{"formula": "a free-standing (100) film of 6 cation layers cut from polar orthorhombic (Pca21) HfO2", "case": "polar axis c, 1×2 cell, bare, doped with 2 Dy for Hf and 1 O vacancy per 51 Å² cell, dopants in the outermost cation layer", "xc": "PBEsol on r²SCAN+rVV10 geometries", "remark": "not checked against measurements; the doped film is only metastable", "solution energy (taking up bixbyite Dy2O3 and giving off monoclinic HfO2) [eV per Dy]": 0.069, "change on doping in the vacuum-level step (face near the dopants minus far face) [eV]": -1.01}